Calculated properties

HSE06 on r2SCAN geometries predicts that an O atom (bonded to 3 Ga; 3.70 Å from the defect) at interstitial H (charge -1; as a hydroxyl; nearest metals Ga at 2.4 Å, Ga at 2.6 Å, In at 2.6 Å, Ga at 2.7 Å and In at 3.0 Å) in amorphous In-Ga-O with In:Ga = 1:2 (remark: such values missed their lab check; a learned potential made the glass; metals trap two of the electrons, and in HSE06 such forms are almost never as stable as charge +1) has a ¹⁷O quadrupole coupling constant (C_Q) of 6.32 MHz. DFT (r2SCAN) predicts that an O atom (bonded to 2 Ga and 1 Zn; 3.02 Å from the defect) at an O vacancy holding one H (charge -1; as H on metal; the missing O was bonded to 1 In, 1 Ga and 1 Zn; nearest metals Ga at 1.8 Å, Zn at 2.1 Å, In at 2.6 Å, Zn at 3.0 Å and Ga at 3.2 Å) in non-crystalline In–Ga–Zn oxide with [In]:[Ga]:[Zn] = 1:2:1 (remark: such values missed their lab check; a learned potential made the glass; it may ionize in a larger cell; metals trap two of the electrons, and in HSE06 such forms are almost never as stable as charge +1) has a ¹⁷O quadrupole coupling constant (C_Q) of -4.68 MHz and a quadrupolar asymmetry parameter η_Q of 0.84. DFT (r2SCAN) predicts that an O atom (bonded to 2 In and 1 Ga; 3.96 Å from the defect) at an O vacancy (charge 0; the missing O was bonded to 2 In and 1 Ga; nearest metals In at 1.7 Å, In at 1.9 Å, Ga at 2.0 Å, In at 3.6 Å and In at 3.8 Å) in amorphous In-Ga oxide (In:Ga = 2:1) (remark: such values missed their lab check; a learned potential made the glass) has a ¹⁷O quadrupole coupling constant (C_Q) of 5.02 MHz and a quadrupolar asymmetry parameter η_Q of 0.10. DFT (r2SCAN) gives an O atom (neighbours Ga at 1.83 Å (which has 4 O), Ga at 1.99 Å (5 O), Zn at 2.09 Å (4 O); 3.23 Å from the defect) at an O vacancy (charge 0; the missing O was bonded to 2 Ga and 1 Zn; nearest metals Zn at 1.3 Å, Ga at 1.5 Å, Ga at 2.9 Å, Ga at 3.2 Å and Ga at 3.3 Å) in non-crystalline In–Ga–Zn oxide with [In]:[Ga]:[Zn] = 1:4:1 (remark: such values missed their lab check; a learned potential made the glass) a ¹⁷O quadrupole coupling constant (C_Q) of 3.70 MHz and a quadrupolar asymmetry parameter η_Q of 0.82. HSE06 on r2SCAN geometries predicts that an O atom (bonded to 3 Ga; 2.71 Å from the defect) (the lower in coupling of 2 such) at interstitial H (charge -1; as H on metal; nearest metals Ga at 1.6 Å, Ga at 2.3 Å, Ga at 3.0 Å, Ga at 3.1 Å and Ga at 3.2 Å) in Ga₂O₃ in the amorphous phase (remark: such values missed their lab check; a learned potential made the glass; usually not the lowest form at this charge) has a ¹⁷O quadrupole coupling constant (C_Q) of 4.92 MHz. DFT (r2SCAN) gives an O atom (bonded to 2 In and 2 Zn; 3.84 Å from the defect) at interstitial H (charge +1; as a hydroxyl; nearest metals In at 2.5 Å, Ga at 2.5 Å, In at 2.6 Å, In at 2.7 Å and Zn at 2.8 Å) in non-crystalline In–Ga–Zn oxide with [In]:[Ga]:[Zn] = 3:1:2 (remark: such values missed their lab check; a learned potential made the glass) a ¹⁷O quadrupole coupling constant (C_Q) of -2.33 MHz and a quadrupolar asymmetry parameter η_Q of 0.24. HSE06 on r2SCAN geometries predicts that an O atom (neighbours Ga at 1.83 Å (which has 4 O), Zn at 1.90 Å (4 O), Zn at 2.08 Å (4 O); 2.6 Å from the defect) at an O vacancy with one H 2.5 Å away (charge -1; as H on metal; the missing O was bonded to 1 Ga and 2 Zn; the metals nearest to the vacant site are Zn at 1.3 Å, Ga at 1.7 Å, Ga at 2.8 Å, Zn at 2.9 Å and Zn at 3.4 Å) in non-crystalline In–Ga–Zn oxide with [In]:[Ga]:[Zn] = 1:3:6 (remark: such values missed their lab check; a learned potential made the glass; metals trap two of the electrons, and in HSE06 such forms are almost never as stable as charge +1) has a ¹⁷O quadrupole coupling constant (C_Q) of 4.56 MHz and a quadrupolar asymmetry parameter η_Q of 0.13. DFT (r2SCAN) predicts that an O atom (neighbours Ga at 1.92 Å (which has 5 O), Ga at 1.94 Å (3 O), Zn at 2.02 Å (4 O), Zn at 2.05 Å (4 O); 2.94 Å from the defect) at an O vacancy holding one H (charge +1; as H on metal; the missing O was bonded to 2 Ga and 2 Zn; nearest metals Ga at 2.2 Å, Zn at 2.4 Å, Ga at 2.4 Å, Zn at 2.6 Å and Ga at 3.5 Å) in amorphous Ga-Zn oxide (Ga:Zn = 2:1) (remark: such values missed their lab check; a learned potential made the glass) has a ¹⁷O quadrupole coupling constant (C_Q) of -2.89 MHz and a quadrupolar asymmetry parameter η_Q of 0.36. HSE06 on r2SCAN geometries gives an O atom (bonded to 3 Ga and 1 Zn at 1.88 to 2.33 Å) in amorphous Ga-Zn oxide (Ga:Zn = 5:1) (defect-free, quenched sample 4) (remark: such values missed their lab check; a learned potential made the glass) a ¹⁷O quadrupole coupling constant (C_Q) of 3.82 MHz. LAK on r2SCAN geometries gives an O atom (neighbours Ga at 1.86 Å (which has 4 O), Ga at 1.96 Å (4 O), In at 2.06 Å (6 O); 3.01 Å from the defect) at an O vacancy with one H 2.1 Å away (charge -1; as H on metal; the missing O was bonded to 2 In and 1 Ga; the metals nearest to the vacant site are Ga at 1.6 Å, In at 2.0 Å, In at 2.2 Å, In at 3.7 Å and Ga at 3.7 Å) in amorphous In-Ga-O with In:Ga = 1:1 (remark: such values missed their lab check; a learned potential made the glass; it may ionize in a larger cell; metals trap two of the electrons, and in HSE06 such forms are almost never as stable as charge +1) a ¹⁷O quadrupole coupling constant (C_Q) of 5.40 MHz and a quadrupolar asymmetry parameter η_Q of 0.31. DFT (r2SCAN) gives an O atom (bonded to 4 In; 2.88 Å from the defect) at an O vacancy holding two H (charge +2; as one H on metal and a hydroxyl; the missing O was bonded to 3 In; nearest metals In at 2.1 Å, In at 2.1 Å, In at 2.2 Å, In at 3.0 Å and In at 3.5 Å) in non-crystalline In–Ga–Zn oxide with [In]:[Ga]:[Zn] = 4:1:1 (remark: such values missed their lab check; a learned potential made the glass; the structure isn't a minimum in HSE06) a ¹⁷O quadrupole coupling constant (C_Q) of 2.01 MHz and a quadrupolar asymmetry parameter η_Q of 0.76. HSE06 on r2SCAN geometries predicts that an O atom (bonded to 2 Ga and 1 Zn at 1.85 to 1.94 Å) in amorphous Ga-Zn-O with Ga:Zn = 1:1 (melt-quench model no. 4, without defects) (remark: such values missed their lab check; a learned potential made the glass) has a ¹⁷O quadrupole coupling constant (C_Q) of 5.72 MHz.